Calculated properties

TlGaO2 (I-42d) by HSE06 -> calculated direct band gap 3.46 eV, calculated electronic band gap E_g with SOC included 3.16 eV
CsKAs(0001) surface (P6_3/mmc) by r2SCAN+rVV10 -> electron work function 1.75 eV